[hybrid DFT (HSE06)] rhombohedral PbZrO3 (space group R-3c, #167), [1-100], [0001] shear strain component = +1.5%: calculated minimum direct band gap = 3.639 eV, median optical transition energy E_med = 7.737 eV, strain energy = -0.098 meV per atom, shear stress = 0.498 GPa
[TPSS] monoclinic ordered FeAl1.5Ga0.5 (space group C2, #5): average volume per atom = 12.6 Å³ per atom
[LAK] orthorhombic CuAlO2 (space group Pna21, #33) (remark: doubtful: it includes the strain energy of another functional's geometry): formation energy from the elements = -2.21 eV per atom
[HISS] tetragonal Hf5Cd4Al (space group P4/mmm, #123), biaxially strained by +1% in the (001) plane: calculated bandgap energy = 0.00 eV
[DFT (PBEsol)] monoclinic LuS2 (space group P21/c, #14): average Lu-site bond length (9 nearest neighbors) = 2.803 Å
[PET-OMat-S (machine-learned potential)] rhombohedral Ta4TiC5 (space group R-3m, #166): shear modulus (VRH average) = 180.3 GPa, modulus of elasticity (Hill average) = 450.8 GPa, single-crystal elastic constant C11 = 533.4 GPa, single-crystal elastic constant C12 = 173.0 GPa, single-crystal elastic constant C13 = 199.2 GPa, single-crystal elastic constant C33 = 492.9 GPa
[DFT-LDA] 3R-CaGe2 (space group R-3m, #166): single-crystal elastic constant C13 = 28.90 GPa, single-crystal elastic constant C33 = 126.5 GPa, single-crystal elastic constant C44 = 45.15 GPa, Voigt-Reuss-Hill Poisson ratio ν_VRH = 0.204, aggregate compressional wave velocity VP = 5.100 km/s, transverse wave speed cT in a polycrystalline solid = 3.110 km/s
[DFT (r2SCAN)] orthorhombic NiMo5 (space group Cmmm, #65): calculated density = 9.959 g/cm³, ⟨dNN⟩ = 2.664 Å, length of lattice vector a = 4.453 Å, lattice constant b = 9.195 Å, lattice constant c = 4.385 Å, average Ni-site bond length (8 nearest neighbors) = 2.700 Å
[PET-OMat-S (machine-learned potential)] monoclinic TaCo2 (space group C2/m, #12): shear modulus (VRH average) = 90.99 GPa, modulus of elasticity (Hill average) = 240.2 GPa, Voigt-Reuss-Hill Poisson ratio ν_VRH = 0.320, aggregate compressional wave velocity VP = 5.161 km/s, transverse wave speed cT in a polycrystalline solid = 2.656 km/s, θD from the mean sound velocity = 378.3 K
[vdW-DF-cx] triclinic MgPb3TeS2Se (space group P1, #1), under 1.5 GPa pressure: hole effective mass (harmonic mean over directions) = 0.250 m_e
[hybrid DFT (HSE06)] tetragonal Lu2AsO2 (space group I4/mmm, #139) (remark: without LO-TO splitting): highest optical phonon frequency at Γ = 602 1/cm
[rVV10] rhombohedral CS14 (space group R-3m, #166), biaxially strained by +3% in the (0001) plane: electron effective mass = 0.50 m_e
[DFT (PBEsol)] Ag4Cd2SiGeS8 (space group Pm), +1% biaxial strain in the (001) plane: hole effective mass (harmonic mean over directions) = 0.426 m_e, strain energy = 1.032 meV per atom, average in-plane normal stress (+ tensile, − compressive) = 0.798 GPa
[DFT (PBEsol)] tetragonal MgAg2GeS4 (space group I-42m, #121): electron effective mass = 0.16 m_e
[LAK] trigonal Mo2B (space group P-31m, #162), at the lattice parameters of Mo2C: D(E) averaged from about 0.2 eV below to about 0.2 eV above EF = 0.446 states/eV per atom
[M06-SX] tetragonal HfRu5Al4 (space group P4/mmm, #123), under 5 GPa pressure: D(E) averaged from about 0.2 eV below to about 0.2 eV above EF = 0.321 states/eV per atom
[DFT (r2SCAN)] Y3RuSn3Ge2 (space group P-62m), -1.5% uniaxial strain along [1-100] (remark: doubtful): strain energy = -2.338 meV per atom
[MS-B86bl] TaNbPdS6 (space group Cm) (remark: doubtful: it includes the strain energy of another functional's geometry): formation energy from the elements = -0.75 eV per atom
[SevenNet-l3i5 (machine-learned potential)] hexagonal RuCo7 (space group P-6m2, #187) (remark: without LO-TO splitting): highest optical phonon frequency at Γ = 315 1/cm
[DFT (PBEsol)] monoclinic MgZnSSe (space group Pm, #6), biaxially strained by +1.6% in the (001) plane: strain energy = 3.677 meV per atom, average in-plane normal stress (+ tensile, − compressive) = 1.708 GPa
[PET-MAD-S 1.6 (machine-learned potential)] orthorhombic Cu4Lu4Se7S (space group Imm2, #44): formation energy from the elements = -1.16 eV per atom
[DFT-LDA] CaCdMo2O8 (space group I-4), on the lattice of SrCaMo2O8: electron effective mass = 0.99 m_e
[DFT (r2SCAN)] orthorhombic Mo4Cu3 (space group Fmmm, #69): maximum distance from Mo to its first-shell neighbors = 3.031 Å
[DFT (r2SCAN)] Zr5NbC5 (space group C2/m), +0.75% uniaxial strain along [001]: maximum distance from C to its first-shell neighbors = 2.376 Å, strain averaged over the two transverse directions = -0.157 %